Computed values

## TaSn$_{2}$PtS$_{8}$ in P2/m, No. 10, under biaxial strain of -0.5% in the (001) plane
r2SCAN+rVV10 results
lattice constant a: 6.170 Å
b lattice parameter: 3.568 Å
cell parameter along the c axis: 11.65 Å
crystallographic density D$_{x}$: 5.632 g/cm^3
mean nearest-neighbor separation: 2.491 Å
minimum first-shell distance around Sn: 2.541 Å

## AgCuIn2Se2Te2 in C2
r2SCANh results
calculated energy gap: 0.74 eV

## Mg$_{3}$Y$_{4}$Ag in P4/mmm, No. 123, under biaxial strain of -1% in the (110) plane
DFT-PBEsol results
D(E) averaged from about 0.2 eV below to about 0.2 eV above E$_{F}$: 1.050 states/eV per atom
E$_{strain}$: 1.767 meV per atom
mean in-plane stress (negative in compression): -1.085 GPa

## Ca$_{2}$NiAu$_{3}$Ga$_{4}$ in P$\bar{4}$m2, No. 115, under biaxial strain of +2.4% in the (100) plane
DFT-HSE06 results
remark: doubtful
E$_{strain}$: 7.390 meV per atom

## Sr2MgH6 in P-3m1, +2% uniaxial strain along [11-20]
mBEEF results
remark: doubtful
CBM effective mass: 0.45 mₑ

## CdGa$_{4}$Sb$_{4}$Se in R3m, No. 160, under biaxial strain of +1.6% in the (0001) plane
DFT-PBEsol results
calculated energy gap: 0.00 eV

## chrysene (C$_{18}$H$_{12}$)
rVV10 results
orientationally averaged effective hole mass (harmonic average): 1.851 mₑ

## Ba2CdSe2F2 in P-4m2
PET-MAD-S 1.6 (machine-learned potential) results
K$_{0}$: 46 GPa